First-principles data

C25H20N2O8 (space group P1) was studied in r2SCAN+rVV10, where its effective mass of electrons equals 8.30 mₑ.
Within r2SCAN, Na3CrNp2N6 (space group C2/m) is found to have an effective mass of electrons of 4.70 mₑ.
Within r2SCAN+U, GdMo16O44 (space group P1) is found to have an effective mass of electrons of 1.90 mₑ.
Within r2SCAN+U+rVV10, Tl3WI2Br6 (space group P-1) is found to have an effective mass of electrons of 1.20 mₑ.
rhombohedral BaCN2 was studied in r2SCAN, where its effective mass of electrons equals 0.84 mₑ.
Within r2SCAN+rVV10, C10H4Cl4N2O2 (space group C2/c) is found to have an effective mass of electrons of 4.90 mₑ.
Rb3DyY2Se6 (space group C2/m) was studied in r2SCAN+rVV10, where its effective mass of electrons equals 0.53 mₑ.
BaSrYSbO6 (space group F-43m) was studied in r2SCAN, where its effective mass of electrons equals 0.41 mₑ.
TmCd2SbO6 (space group R3) was studied in r2SCAN, where its effective mass of electrons equals 0.29 mₑ.
Cs2LaLuS4 (space group P-3m1) was studied in r2SCAN+rVV10, where its effective mass of electrons equals 0.62 mₑ.
ZnIn2TeS3 (space group P2/m) was studied in r2SCAN+rVV10, where its effective mass of electrons equals 0.26 mₑ.
Within r2SCAN+rVV10, C6H13NO3 (space group P-1) is found to have an effective mass of electrons of 3.90 mₑ.
Within r2SCAN+rVV10, C10H17NO5S (space group C2) is found to have an effective mass of electrons of 3.40 mₑ.
Cr3TeO8 (space group P63mc) was studied in r2SCAN+U, where its effective mass of electrons equals 6.20 mₑ.
Within r2SCAN, CaLaON (space group Pmma) is found to have an effective mass of electrons of 0.69 mₑ.
Within r2SCAN, PrVO4 (space group P21/c) is found to have an effective mass of electrons of 5.00 mₑ.
PuBr2Cl2 (space group Cmmm) was studied in r2SCAN+rVV10, where its effective mass of electrons equals 4.20 mₑ.
RbH5 (space group C2/m) was studied in r2SCAN, where its effective mass of electrons equals 0.51 mₑ.
Within r2SCAN+rVV10, CsTmZnS3 (space group Cmcm) is found to have an effective mass of electrons of 0.60 mₑ.
ordered Sr1.5Ca0.5Bi (space group Ibam) was studied in r2SCAN+rVV10, where its effective mass of electrons equals 0.67 mₑ.
Li2ScBr5 (space group Cm) was studied in r2SCAN+rVV10, where its effective mass of electrons equals 5.80 mₑ.
KTlPbS2 (space group C2/m) was studied in r2SCAN+rVV10, where its effective mass of electrons equals 2.20 mₑ.
K3Ti2Cl9 (space group Cmc21) was studied in r2SCAN+U+rVV10, where its effective mass of electrons equals 6.60 mₑ.
Within r2SCAN+U, Cs2LiCeBr6 (space group Fm-3m) is found to have an effective mass of electrons of 42.00 mₑ.